Simulation summary

scandium aluminum oxide Sc3AlO (space group Pm-3m, #221), Ga substituting for Al (Ga_Al), 1 in 8 | DFT-r2SCAN | electronic density of states near the Fermi level (within about 0.4 eV) 0.650 states/eV per atom